First-principles data

According to DFT-PBEsol, PdPt7In4 (P-1) has a bulk modulus B of 196 GPa.